r2SCAN gives double perovskite BiYSr2O6 a V_zz(Bi) of 3.40 ×10²¹ V/m², a η_Q(Bi) of 0.81, a magnitude of the Bi quadrupole coupling constant of 34.7 MHz and a highest ν_NQR(Bi) of 5.47 MHz.